r2SCAN on a learned potential's paths predicts that Mg vacancy diffusion in Mg$_3$V$_2$O$_8$ (Cmce) (ion charge: 2, path: the easiest) has a migration barrier E$_m$ of 1.16 eV.

r²SCAN predicts that As migration by the interstitial mechanism in TiO2 (P42/mnm) (rutile, charge +5) (remark: The test that the top is a first-order saddle didn't settle) has an energy barrier for migration along [0 0 1] of 0.58 eV and an upper bound on the 3D migration barrier of 1.85 eV.

r²SCAN predicts that migration of the Ga interstitial in rhombohedral LaAlO$_3$ (R$\bar{3}$c) (charge state +3) has an energy barrier for migration along [1 2 $\bar{1}$] of 0.52 eV and an upper bound on the 3D migration barrier of 0.61 eV.

r²SCAN predicts that migration of the In interstitial in GaN (charge state +1) (remark: In r2SCAN a form with the displaced host atom further from the guest, or the host further rearranged, lies up to 0.2 eV below the lowest compact form; this method missed its lab check) has an E$_{mig}$ (within the (0 0 1) plane) of 1.53 eV.

RPA+ on r2SCAN's orbitals predicts that migration of the Ag interstitial in ZnSe (charge state +1) (remark: this method missed its lab check) has a migration energy for three-dimensional diffusion of 0.33 eV.

RPA+ on r2SCAN's orbitals predicts that Zn migration by the vacancy mechanism in GaAs (zinc-blende, on Ga's site, paired with a vacancy of Ga, charge -4) (remark: The guest and the vacancy have formal charges of one sign, so they may repel, and be kept together only by the definition; this method missed its lab check) has a migration energy for three-dimensional diffusion of 2.01 eV.

RPA+ on HSE06's orbitals predicts that Ni migration by the interstitial mechanism in HfO2 (polar orthorhombic, charge +2, unpaired electrons: 2) (remark: this method missed its lab check) has a migration energy barrier in the [0 0 1] direction of 2.34 eV.

RPA+ on r2SCAN's orbitals predicts that migration of the In interstitial in zinc-blende ZnS (charge state +1) (remark: this method missed its lab check) has a migration energy for three-dimensional diffusion of 0.29 eV.

r²SCAN gives vacancy-assisted diffusion of substitutional Ga on Si sites in 4H-SiC (charge state -1, unpaired electrons: 2) (remark: this method missed its lab check) an E$_{mig}$ (within the (0 0 1) plane) of 4.89 eV.

HSE gives migration of the Cl interstitial in zinc-blende BN (charge state -1) (remark: The final single points moved r2SCAN's barrier by +0.13 eV, so it depends on the k-points, or on which electronic state a run finds; At the highest saddle the closed shell isn't the lowest electronic state; If the spin changes on the way, to 2 unpaired electrons, the barrier in r2SCAN in the smaller cell could be as low as 2.69 eV; this method missed its lab check) a migration energy for three-dimensional diffusion of 2.97 eV.

r2SCAN on a learned potential's paths predicts that migration of the Ag interstitial in chalcopyrite AgAlSe$_2$ (ion charge: 1, path: the easiest) has a migration barrier E$_m$ of 0.04 eV.

RPA+ on r2SCAN's orbitals predicts that migration of the Mg interstitial in AlN (charge state +2) (remark: this method missed its lab check) has an E$_{mig}$ (within the (0 0 1) plane) of 1.97 eV.